First-principles data

Crystal; Space group; Theory; Result
Zn2Rh2Sr; I4/mmm; r²SCAN; "mean Bader atomic volume of strontium 18.0 Å3; mean Bader atomic volume of rhodium 23.1 Å3; mean Bader atomic volume of zinc 15.2 Å3"
Cu2Ga2Te3S; C2; r2SCAN+rVV10; "mean Bader atomic volume of copper 16.0 Å3; mean Bader atomic volume of gallium 16.6 Å3; mean Bader atomic volume of tellurium 35.3 Å3; mean Bader atomic volume of sulfur 25.2 Å3"
Sm2H4S; R-3m; r²SCAN; "mean Bader atomic volume of samarium 16.6 Å3; mean Bader atomic volume of hydrogen 8.0 Å3; mean Bader atomic volume of sulfur 24.9 Å3"
VCu2RbS4; Ama2; r²SCAN; "mean Bader atomic volume of rubidium 28.7 Å3; mean Bader atomic volume of copper 13.4 Å3; mean Bader atomic volume of vanadium 9.3 Å3; mean Bader atomic volume of sulfur 29.7 Å3"
ZnRu5Hf2B2; P4/mbm; r²SCAN; "mean Bader atomic volume of hafnium 12.1 Å3; mean Bader atomic volume of ruthenium 16.1 Å3; mean Bader atomic volume of zinc 11.6 Å3; mean Bader atomic volume of boron 7.6 Å3"
Hf2ScBa3O9; P-3m1; r²SCAN; "mean Bader atomic volume of barium 22.4 Å3; mean Bader atomic volume of scandium 8.2 Å3; mean Bader atomic volume of hafnium 9.7 Å3; mean Bader atomic volume of oxygen 13.8 Å3"
NiCo; C2; r²SCAN; "mean Bader atomic volume of cobalt 10.5 Å3; mean Bader atomic volume of nickel 10.7 Å3"
Ni2V2O7; P21/c; r2SCAN+U; "mean Bader atomic volume of nickel 8.6 Å3; mean Bader atomic volume of vanadium 7.5 Å3; mean Bader atomic volume of oxygen 13.2 Å3"
Al3AuSc6; P21/m; r²SCAN; "mean Bader atomic volume of scandium 13.4 Å3; mean Bader atomic volume of gold 34.8 Å3; mean Bader atomic volume of aluminum 30.2 Å3"
Ga2RhNiLa; P4/nmm; r²SCAN; "mean Bader atomic volume of lanthanum 21.0 Å3; mean Bader atomic volume of nickel 17.1 Å3; mean Bader atomic volume of rhodium 19.6 Å3; mean Bader atomic volume of gallium 16.0 Å3"
SrGdAgTe2Se; Cmcm; r2SCAN+rVV10; "mean Bader atomic volume of silver 21.3 Å3; mean Bader atomic volume of strontium 20.3 Å3; mean Bader atomic volume of gadolinium 18.1 Å3; mean Bader atomic volume of tellurium 41.1 Å3; mean Bader atomic volume of selenium 30.9 Å3"
InHgRbI2; C2/m; r2SCAN+rVV10; "mean Bader atomic volume of rubidium 29.5 Å3; mean Bader atomic volume of mercury 32.2 Å3; mean Bader atomic volume of indium 28.6 Å3; mean Bader atomic volume of iodine 51.6 Å3"